When neutral interstitial boron in RuTiK2O6 (Fm-3m, no. 225) (40-atom cell, from the pure elements) is calculated with MACE-MPA-0 (machine-learned potential), the defect formation enthalpy ΔH_f is -3.68 eV.